[r2SCAN+rVV10] clean TiN (100) facet, MoCl5 adsorbed on a full inhibitor layer of butanethiol (bound by BuSH → C4H9S* + ½ H2; 5.6 per nm²), less one molecule per cell,, slab cell with a surface area of 1.78 nm² (remark: the adsorbed precursor is ionized, so this holds only at about one per cell; the reference layer relaxed to a lower form): shortest distance from the molecule's Cl to an inhibitor's H = 2.68 Å, precursor Mo height relative to the top of the undisturbed layer (highest heavy atom) = 2.0 Å, net Bader charge of the adsorbed molecule = -0.57 e
[r2SCAN+rVV10] clean W(110), MoOCl4 adsorbed on a full inhibitor layer of butanal (bound by butanal → C4H7O* + ½ H2; 4.0 per nm²), slab cell with a surface area of 1.48 nm² (remark: it binds more strongly between the inhibitors; the adsorbed precursor is ionized, so this holds only at about one per cell): shortest distance from the molecule's Cl to an inhibitor's H = 2.72 Å, precursor Mo height relative to the top of the undisturbed layer (highest heavy atom) = 1.0 Å, net Bader charge of the adsorbed molecule = -0.73 e
[r2SCAN+rVV10] clean Cu(111), MoCl5 adsorbed on a full inhibitor layer of acetic acid (bound by AcOH → C2H3O2* + ½ H2; 6.7 per nm²), less one molecule per cell,, slab cell with a surface area of 1.48 nm² (remark: it binds more strongly between the inhibitors; the adsorbed precursor is ionized, so this holds only at about one per cell): shortest distance from the molecule's Cl to an inhibitor's H = 2.60 Å, precursor Mo height relative to the top of the undisturbed layer (highest heavy atom) = 2.3 Å, net Bader charge of the adsorbed molecule = -0.69 e
[r2SCAN+rVV10] OH-terminated wz-CoO(0001), 5.7 bridge-bonded OH per nm², a model for cobalt's native oxide, MoCl5 adsorbed on a full inhibitor layer of butanethiol (bound by BuSH + OH* → C4H9S* + H2O; 5.7 per nm²), slab cell with a surface area of 1.40 nm²: shortest distance from the molecule's Cl to an inhibitor's H = 2.78 Å, precursor Mo height relative to the top of the undisturbed layer (highest heavy atom) = 2.9 Å, net Bader charge of the adsorbed molecule = -0.39 e
[r2SCAN+rVV10] bare Mo(110), MoCl5 adsorbed on a full inhibitor layer of hexanethiol (bound by HexSH → C6H13* + S* + ½ H2; 2.6 per nm²), 1.54 nm² cell (remark: the adsorbed precursor is ionized, so this holds only at about one per cell): shortest distance from the molecule's Cl to an inhibitor's H = 2.38 Å, precursor Mo height relative to the top of the undisturbed layer (highest heavy atom) = -0.8 Å, net Bader charge of the adsorbed molecule = -0.85 e
[r2SCAN+rVV10] amorphous HfO2 with 6.7 OH per 100 Å² of surface, HfCl4 adsorbed on a full inhibitor layer of butylphosphonic acid (bound by BuPO3H2 + OH* → PC4H10O3* + H2O; 3.3 per nm²), slab cell with a surface area of 1.19 nm² (remark: it binds more strongly between the inhibitors; one patch of a glass that a learned potential made): shortest distance from the molecule's Cl to an inhibitor's H = 1.97 Å, shortest distance from the molecule's Hf to an inhibitor's O = 2.03 Å, precursor Hf height relative to the top of the undisturbed layer (highest heavy atom) = -1.0 Å, net Bader charge of the adsorbed molecule = -0.07 e
[r2SCAN+rVV10] clean Co(0001), MoCl5 adsorbed on a full inhibitor layer of 3-hexyne (bound by hexyne → C6H9* + ½ H2; 3.4 per nm²), slab cell with a surface area of 1.47 nm² (remark: the adsorbed precursor is ionized, so this holds only at about one per cell): shortest distance from the molecule's Cl to an inhibitor's H = 2.62 Å, precursor Mo height relative to the top of the undisturbed layer (highest heavy atom) = 2.1 Å, net Bader charge of the adsorbed molecule = -0.80 e
[r2SCAN+rVV10] dehydrated surface of amorphous SiO2 bearing strained, exposed Si centers and 1.4 free OH groups per square nanometer, MoCl5 adsorbed on a full inhibitor layer of butanethiol (bound by BuSH → C4H9S* + H*; 0.7 per nm²), slab cell with a surface area of 1.45 nm² (remark: one patch of a glass that a learned potential made; the slab has a lower form): shortest distance from the molecule's Cl to an inhibitor's H = 2.39 Å, closest Cl···H contact, Cl of the molecule to H of the surface = 2.21 Å, closest Mo···O contact, Mo of the molecule to O of the surface = 2.27 Å, precursor Mo height relative to the top of the undisturbed layer (highest heavy atom) = 0.7 Å, net Bader charge of the adsorbed molecule = -0.05 e